## bare Si(100), with buckled dimers (p(2×2)) versus amorphous Si3N4 with 4.3 NH2 and 4.3 NH per nm², initial uptake of Si2H6 with no inhibitor, precursor at 10 Pa
transition-state theory on r²SCAN+rVV10 (no better than guessing on published processes) results
remark: this method missed its lab check on sticking probabilities; first steps on ideal surfaces, not a film's selectivity; one patch of a glass that a learned potential made; the slab has a lower form; this approach missed its lab check on selectivity; uptake on Si3N4 may be too low
log10 R_uptake(bare Si) − log10 R_uptake(Si3N4) at 400 °C: 9.3